We ran GGA-PBEsol on the La-Cu-Li compound La3Cu2Li4 (C2/m, no. 12) and found that its Debye characteristic temperature from elastic data is 165.3 K. We ran HSE06+D3 on SSe7Sn3Ti (P3m1, no. 156) (-0.75% biaxial strain in the (0001) plane) and found that its lattice strain perpendicular to the (0001) planes is 0.470 %. When C6Mn2P6Ru (P-31m, no. 162) is calculated with MACE-MPA-0 (machine-learned potential), the formation energy from the elements is 1.05 eV atom⁻¹. When Ir2CoPtSi2 (iridium cobalt platinum silicide) (P3m1, no. 156) is calculated with PET-OMat-S (machine-learned potential), the bulk modulus is 220 GPa. We ran AM05 on ordered MnS0.5Te0.5 (Pmc21, no. 26) (remark: doubtful: it includes the strain energy of another functional's geometry) and found that its formation energy from the elements is -0.03 eV atom⁻¹. We ran r²SCAN on Ga5Al2As5Sb2 (R3m) (+1.5% uniaxial strain along [0001]) and found that its unit-cell parameter a is 4.099 Å, its c is 71.57 Å, its ρ_calc is 4.882 g/cm³, its mean nearest-neighbor separation is 2.497 Å, its shortest center-to-vertex distance in the Sb coordination polyhedron is 2.578 Å and its maximum distance from Sb to its first-shell neighbors is 2.674 Å. We ran r²SCAN on the Hf-Pd-Al compound HfPd6Al (Cmmm, no. 65) (Cmmm order) and found that its DOS within ~0.4 eV of EF is 0.440 states/eV per atom and its ΔE vs. P4/mmm order is 15.76 meV per atom. We ran GGA-PBEsol on NaCa2AlSe4 (sodium calcium aluminum selenide) (I-42m, no. 121) and found that its mean atomic volume is 28.5 Å³ per atom. When LaMnGe (lanthanum manganese germanide) (P4/nmm, no. 129) (+2% uniaxial strain along [001]) is calculated with BEEF-vdW, the mean atomic volume is 21.8 Å³ per atom. When Cu2SnTe3 (Cc) is calculated with GGA-PBEsol, the DOS within ~0.4 eV of EF is 0.252 states/eV per atom. We ran r²SCAN on LaAuSe2 (lanthanum gold selenide) (Pnnm, no. 58) (remark: doubtful) and found that its directional harmonic mean hole mass ⟨1/mh*⟩⁻¹ is 0.729 m_e. When Sr4ZnO5 (I4) is calculated with rigid-ion Morse (force field), the min. optical phonon freq. at Γ (imag. as negative) is -58.75 cm^-1.